Simulation summary

PtSiSb (space group Pbca) / r2SCAN / u_rms(Sb) along a at 298 K: 0.063 Å / rms displacement of Sb along the b axis at 298 K: 0.065 Å / square root of the c-axis mean-square displacement (MSD) of Sb at 298 K: 0.068 Å
Rh₂LaO₆ (space group P3̄1m) / r2SCAN / root-mean-square displacement of La along one axis at 0 K: 0.038 Å / root-mean-square displacement of Rh along one axis at 0 K: 0.032 Å / root-mean-square displacement of O along one axis at 0 K: 0.058 Å